Ga2AlAsSb2(010) surface (space group Imm2, orthorhombic), 6.4 Å thick | PBEsol | E_surf 0.6 J/m^2
MnAs(100) surface (space group Pnma, orthorhombic), 5.4 Å thick | PET-OMat-S (machine-learned potential) | E_surf 1.6 J/m^2
Ge4SSe3, sheet | MS2 | ionization potential (IP) 4.3 eV
ordered Si0.5Ge0.25Sn0.25 (space group P3m1, trigonal), substitutional As on the Ge site (next to 1 Si and 3 Sn), 1-in-8 replacement | r2SCAN | density of states N(E) averaged over approximately E_F ± 0.4 eV 0.129 states/eV per atom
In2GaAsSb2(010) surface (space group Imm2, orthorhombic), 6.6 Å thick | LDA (remark: doubtful: it includes the strain energy of another functional's geometry) | E_surf 0.6 J/m^2
ordered W0.5Mo0.5Te2 (space group P-6m2, hexagonal), substitutional P on the Te site (next to 3 W), 1-in-16 replacement | rev-vdW-DF2 (remark: doubtful: the moment doesn't fit the electron count, so bands are partly filled on this k-mesh) | total magnetic moment per cell 0.733 μ_B | highest spin moment of any atom 0.093 μ_B
In2AsBi (space group P4mm), sheet, 2 layers | r²SCAN+D3(BJ) | cleaving energy 0.6 J/m^2
ordered In0.75Ga0.25Se (space group P3m1, trigonal), substitutional Zn on the Ga site, 1-in-4 replacement | PBE+D3(BJ) (remark: doubtful: the moment doesn't fit the electron count, so bands are partly filled on this k-mesh) | total magnetic moment per cell 0.555 μ_B | highest spin moment of any atom 0.022 μ_B
SiGe3N4O2 (space group P1) | PBEsol (remark: doubtful) | harmonic average of the effective mass of holes over crystal directions 2.495 m0
ordered CdS0.75Se0.25(11-20) surface (space group P3m1, trigonal), 6.4 Å thick | PBE | computed minimum vertical band gap 1.900 eV
ordered Sn0.5Si0.5O2(100) surface (space group Pmn2_1, orthorhombic), 8.9 Å thick | PBE | ionization potential (IP) 6.1 eV
GaAl2As3 (space group I-4m2, tetragonal) | PBE | lattice parameter a 4.062 angstrom | unit-cell edge length c 17.18 angstrom